rev-vdW-DF2 predicts that the band of the Si-O stretch of O bonded to In and Si (one mode per cell) at the reacting site after the step O-SiMe3* + InMe3 → O-InMe2* + SiMe4 (earlier: SiMe3(NMe2) binds at O-H and loses NMe2 as HNMe2) on α-cristobalite SiO2(101) with 4.9 single silanols per nm² (1.6 nm² cell) (remark: such values missed their lab check in r2SCAN+rVV10; the product may have lower forms) has a harmonic vibrational frequency of 974 cm⁻¹.